Simulation summary

Task: estimate the v2-sregTM result for GaPd3Sr (No. 129).
Answer: calculated band gap 0.00 eV

Q: What does HSE06 give for the (100) surface of Be3ZnO4 (I-42m) (4.0 Å film) (remark: doubtful: the cells may differ in a second way, such as a distortion that only some of them made, so their differences needn't come from the stated change)?
A: The calculated band gap is 2.13 eV.

Task: estimate the HSE06 result for RbK2I3 (Immm).
Answer: calculated band gap 4.83 eV

Q: What does HISS+SOC give for ordered Cs0.4Li0.6Br (No. 12)?
A: The calculated band gap is 5.92 eV.

Q: What does HSE12+SOC give for the ordered W1.5Mo0.5Cr(110) surface (No. 123) (4.3 Å film)?
A: The calculated band gap is 0.00 eV.

Task: estimate the PBEsol result for Hg2Cd5MgSe8 (No. 8) (remark: doubtful: the gap is so narrow that the bands may be crossed or inverted).
Answer: calculated band gap 0.12 eV

Q: What does r2SCAN give for ScAl3Ge2Se2 (I4/mmm)?
A: The calculated band gap is 0.00 eV.

Q: What does HSE06 give for the (0001) face of americium trichloride (AmCl3) (No. 176) (4.1 Å film) (remark: doubtful)?
A: The calculated band gap is 2.66 eV.